Computed values

Crystal & Space group & System & Functional & Remark & Result \\
\hline
Y2Te3 & Fddd & (001) surface, 6.4 Å film & DFT-LDA & doubtful: it includes the strain energy of another functional's geometry & E$_{surf}$ 0.54 J m⁻² \\
ZrTi$_{3}$W$_{2}$Si$_{4}$ & Amm2 & - & r2SCAN meta-GGA & - & V/N 15.3 Å³/atom \\
AlGa7C6 & Pm & - & HLE16 & doubtful & conduction-band effective mass 0.27 mₑ \\
ZrGe$_{2}$O$_{6}$ & C2/c & Sc substituting for Zr, site fraction 1/4 & r2SCAN meta-GGA & - & net spin magnetic moment per cell 1 μ_B \\
MnFeAl$_{2}$ & I-4m2 & neutral Al vacancy (site 1 of 2), 36-site supercell, all Δμ = 0 relative to the elemental phases & DFT (PBEsol) & - & formation enthalpy 2.53 eV \\
(001) PdAg$_{2}$ surface & Pnma & 13.6 Å thick layer & DFT (PBEsol) & - & work function φ 4.73 eV \\
TaCo2 & Fd-3m & Na substituting for Co, 1 in 16 & SevenNet-l3i5 (machine-learned potential) & - & substitution energy 3.46 eV \\
ordered Sc$_{3}$In$_{0.25}$Al$_{0.75}$ & P4/mmm & Cd substituting for Al (site 2 of 2), site fraction 1/6 & r2SCAN meta-GGA & - & density of states N(E) averaged over approximately E$_{F}$ ± 0.4 eV 1.315 states/eV per atom \\
(010) ordered GaP$_{0.5}$As$_{0.5}$ surface & P2$_{1}$/m & 9.8 Å thick layer & HSE12 & - & E$_{vac}$ − E$_{CBM}$ 3.91 eV \\
Y$_{6}$ZnSe$_{5}$ & C2/m & neutral Se vacancy (site 3 of 3), periodic cell with 36 atoms & HSE06 hybrid DFT & - & density of states N(E) averaged over approximately E$_{F}$ ± 0.4 eV 0.320 states/eV per atom \\
K$_{2}$FeC$_{4}$O$_{4}$ & Fddd & neutral interstitial C, 44-site supercell, all Δμ = 0 relative to the elemental phases & HSE06 hybrid DFT & doubtful: it includes the strain energy of another functional's geometry & formation enthalpy 2.62 eV \\
VW$_{5}$Mo$_{6}$ & Immm & neutral vanadium on the Mo site (next to 1 V and 7 W), 24-site supercell, all Δμ = 0 relative to the elemental phases & DFT (PBEsol) & - & formation enthalpy -0.25 eV \\
ordered Hf$_{0.5}$Zr$_{0.5}$Ni$_{2}$ & F-43m & neutral Hf vacancy, 24-site supercell, all Δμ = 0 relative to the elemental phases & DFT (PBEsol) & - & formation enthalpy 0.96 eV \\
Ti$_{2}$MoCo & P4/mmm & - & DFT-LDA & - & density of states N(E) averaged over approximately E$_{F}$ ± 0.4 eV 0.974 states/eV per atom; maximum local spin moment 0.000 μ_B \\
YScPd2 & Fm-3m & neutral Y-on-Sc antisite, 32-atom cell, from the pure elements & OFR2 & doubtful: it includes the strain energy of another functional's geometry & formation enthalpy -0.08 eV \\
Ca$_{3}$Mg$_{2}$Ag & P4/mmm & - & r2SCAN meta-GGA & - & density of states N(E) averaged over approximately E$_{F}$ ± 0.2 eV 0.758 states/eV per atom \\